Simulation summary

| compound | space group | system | theory | remark | result |
|---|---|---|---|---|---|
| gas-phase dissociative ionization e⁻ + PMe2(tBu) → PMe(tBu) + CH3⁺ + 2 e⁻ | - | - | ωB97M-V//ωB97X-D3(BJ) | not checked against measurements | thermochemical threshold at 0 K 12.90 eV |
| Si(110), with one H on each top Si atom | - | etch step (*Si)(*SiH)2SiI + HI(g) → (*Si)(*SiH)SiI2 + *SiH2 (HI breaking the Si-Si chain bond), 1.25 nm² cell | r²SCAN+rVV10 | not checked against measurements | adsorption energy ΔE_ads of the unreacted species (more negative = more strongly bound) -0.21 eV; product energy minus the sum of the isolated reactant energies 1.71 eV; ΔE_rxn (separated reactants → product, best site found) 1.53 eV |
| hexagonal silicon carbide | P63mc, No. 186 | C-site S impurity at the basal 90° Shockley partial dislocation with Si core, 4H polytype, Burgers vector 1/3⟨1-100⟩, line along ⟨11-20⟩, glide plane (0001), core structure: glide set, with the single-period reconstruction, one defect per 12.3 Å of line | DFT-r2SCAN | this method missed its lab check in Si | defect–dislocation interaction energy at defect charge q = +2, with attraction counted as positive 1.31 eV; defect–dislocation interaction energy at defect charge q = 0, with attraction counted as positive 2.82 eV |
| A-lanthana | - | Hf-Sr pair (Hf_La–Sr_La), most stable geometry for each charge state | DFT-HSE06 | unreliable, as a carrier is only weakly bound; depends on the cell's size; not checked against measurements | min eig(Pij), elastic dipole tensor, q = -2, EF − E_VBM = 0 (positive for expansion) 5.0 eV; middle eigenvalue of the elastic dipole tensor, charge state -2, EF at the valence band maximum (positive for lattice expansion) 5.7 eV; largest principal value of the elastic dipole tensor in charge state -2 with the Fermi level at the VBM (positive for lattice expansion) 6.9 eV |
| acetic acid adsorbed on fluorinated bixbyite Y2O3(111), with 9.3 F per nm² | - | coverage 0.52 per nm², reacted: split into C2H3O2 (on Y) and H (on O), 1 O-H bond opened | ωB97M-V//r²SCAN+rVV10 | not checked against measurements; one of several forms of this termination; other products may be lower | E_ads for reactive adsorption from the gas phase (negative if exothermic) -1.76 eV |
| aluminum nitride | - | Zn-Zr pair (Zn_Al–Zr_Al), charge -1, spin 1/2, about Cs symmetry, nucleus: Al with 4 N at 1.84 to 1.90 Å, 3.26 Å from the atom with the most spin, mean of 2 alike | r²SCAN on HSE06 geometries | the isotropic part lacks core polarization | ²⁷Al isotropic hyperfine coupling constant 15.6 MHz; axial part b of the aluminum-27 hyperfine interaction (A∥ = A_iso + 2b) 1.24 MHz |
| the reaction MoCp2Cl2* + AlH2* → MoCp2Cl* + AlH2Cl* on Mo(110) | - | - | harmonic transition-state theory on RPBE//rev-vdW-DF2 | an adsorbate's ring lies on the surface, and has nearly left its metal; the path may rise further; the barrier may be far too high, as the path may not begin at the reactant's lowest pose; only an estimate, as no saddle converged | common logarithm of the rate constant of the back reaction in s⁻¹ per site, at 300 °C and unit coverages -16.2 |
| hydroxylated (001) surface of anatase TiO2 with 4.7 terminal OH groups per nm² | - | Al atom (in AlCl2; bonded to 2 Cl, and to 2 O of the surface) of the adsorbed product of the step O-H* + AlCl3 → O-AlCl2* + HCl, surface coverage 0.78 nm⁻² | HSE06 ΔSCF on r²SCAN+rVV10 geometries | its lab check passed, but had no case like this; the real surface's full reconstruction is left out; its calibration, in a metal, may not carry over; the product may have lower forms | BE(Al 2p3/2) relative to E_vac of the surface prior to adsorption (single-line experimental calibration) 79.90 eV |
| hexagonal zirconium | P63/mmc, No. 194 | copper on the zirconium site at the prism-plane a-type edge dislocation, 1/3⟨11-20⟩(1-100) slip system, line direction ξ = [0001], 1 defect per 10.2 Å of line length | RPBE on PBEsol geometries | the same calculation in r2SCAN missed its lab check in other metals | binding energy to the dislocation (positive = attractive) 0.92 eV |
| a-Ga-Zn-O (cation ratio Ga:Zn = 1:1) | - | O atom (bonded to 2 Ga and 1 Zn; 2.68 Å from the defect) at an O vacancy holding one H (charge +1; as H on metal; the missing O was bonded to 2 Ga and 2 Zn; nearest metals Ga at 1.8 Å, Ga at 2.1 Å, Zn at 2.4 Å, Zn at 2.4 Å and Zn at 3.5 Å) | DFT-r2SCAN | not checked against measurements; a learned potential made the glass; without the cell's charged background, about 0.2 eV higher per unit of positive charge; with the core hole its sign may differ | initial-state chemical shift of the O 1s binding energy from its mean in the defect-free film -0.14 eV; initial-state ΔBE(O 1s) vs. the same atom without the defect 0.32 eV |
| reaction Ni(dmap)2(g) → Ni(s) + Hdmap(g) + CH3N(CH3)CH2C(CH3)O(g) | - | Hdmap: 1-dimethylamino-2-propanol, dmap: 1-dimethylamino-2-propoxide | optB88-vdW//rev-vdW-DF2 | this method missed its lab check, putting depositions too far uphill | electronic energy change of the reaction, ΔE 0.27 eV; ΔrG at 200 °C, pi = 1 bar for every gas -0.99 eV; ΔrG at 300 °C, pi = 1 bar for every gas -1.24 eV; ΔrG at 400 °C, pi = 1 bar for every gas -1.48 eV |
| a single Ga adatom on monolayer 1T-ZrS2 | - | - | rev-vdW-DF2 | the same calculation in r2SCAN+rVV10 missed its lab check on metal adatoms | energy change on adsorbing an isolated atom on the surface (negative if bound) -2.591 eV |
| hexagonal palladium silicide | P-62m, No. 189 | freestanding 1.68 nm (10-10) film, slab of 21 atomic planes cleaved to leave Pd 0.34 Å above the underlying Si plane on each face, conduction along [0001] at 300 K | PBEsol + non-self-consistent spin-orbit coupling on rescaled r²SCAN geometries | not checked against measurements | conductance per unit width in the ballistic limit 6.67 G₀/nm; ballistic conductance per unit area 0.309 ×10¹⁵ S/m²; ballistic conductance per unit area relative to bulk 0.651; (σ/τ)/(σ/τ)_bulk at equal constant τ 0.477 |
| germanium | - | Bi-N pair (Bi_Ge–N_Ge), at the measured lattice, charge 0, C3v symmetry, local vibrational mode: the only one, 2-fold degenerate | DFT-r2SCAN | - | harmonic ¹⁴N → ¹⁵N isotope shift for the defect N atom -17.1 cm-1 |
| a-In–Ga–Zn–O with cation ratio In:Ga:Zn = 2:1:2 | - | O atom (neighbours Zn at 1.90 Å (which has 4 O), In at 2.04 Å (6 O), In at 2.08 Å (5 O)), defect-free quenched configuration #5, spectral broadening 1 eV, measured ZnO peak used as the energy calibration standard | r²SCAN with a full core hole | such values missed their lab check; a learned potential made the glass | O K-edge absorption onset at a cross section of 0.25 Mb 531.58 eV; center of mass of the O K-edge XAS spectrum between 528 and 548 eV 538.32 eV; oxygen K-edge absorption peak energy (1st of 3 peaks) 533.8 eV; O K-edge XAS peak position (peak 2 of 3) 537.4 eV; E_peak (O K-edge absorption, peak 3 of 3) 540.2 eV |
| SnS-type PbSnSeTe monolayer with an upper Sn–Se sublayer and a lower Pb–Te sublayer | - | whole-cell coherent switching, frozen lattice | DFT-r2SCAN | not checked against measurements | switching barrier Eb 94.04 meV per 4-atom cell |